Simulation summary

Crystal & Symmetry & System & Theory & Remark & Result \\
\hline
monoclinic HfO2 & P21/c, no. 14 & point defect V_Hf, net spin 0 μB at charge -2 and 1 μB at charge -3, in a metastable form at charge -2 & HISS & one charge is never the lowest (negative U); a lower electronic state was found; the carrier changes its orbital on the way; one vibration describes it poorly; the host also self-traps holes; such barriers missed their lab check, and real ones can be far lower & classical capture barrier from the configuration-coordinate curves (hole capture at charge -3) 0.20 eV; Marcus capture barrier (hole capture at charge -3) 0.20 eV \\
β-N4Si3 & - & point defect Zn_Si, net spin 1 μB at charge +1 and 2 μB at charge 0 & HISS & the spin is unsure; a lower electronic state was found; one vibration describes it poorly; the carrier changes its orbital on the way; from an extrapolated curve; such barriers missed their lab check, and real ones can be far lower & classical capture barrier from the configuration-coordinate curves (hole capture at charge 0) 0.61 eV \\